First-principles data

r2SCAN molecular dynamics gives one impact of a neutral 25 eV Kr atom on p(2×2)-reconstructed Si(100) (initially bare, buckled dimers) after an uptake of 10.2 Cl atoms nm⁻² (incident along the normal, on a line that passes 1.55 Å from Cl 0.7 Å below the top and 1.81 Å from Cl 1.9 Å below the top, slab at 0 K, depths below the host's highest atom, negative above it) (remark: one trajectory, not a mean) a distance from the projectile to its nearest atom (at 47.2 fs) of 2.34 Å, a distance from the projectile to its nearest atom (at 58.9 fs) of 2.15 Å, a distance from the projectile to its nearest atom (at 126.6 fs) of 2.56 Å, a distance from the projectile to its nearest atom (at 258.6 fs) of 2.70 Å, a distance from the projectile to its nearest atom (at 393.6 fs) of 3.18 Å and a distance from the projectile to its nearest atom (at 516.6 fs) of 4.02 Å.